First-principles data

DFT-r2SCAN gives AlNiMnMg in F-43m a largest atomic moment of 3.73 μB, a magnetisation of 0.83 T, a size of the spin polarisation at Fermi level of 100 % and a lead of parallel spins over the best other order of 214 meV per magnetic atom.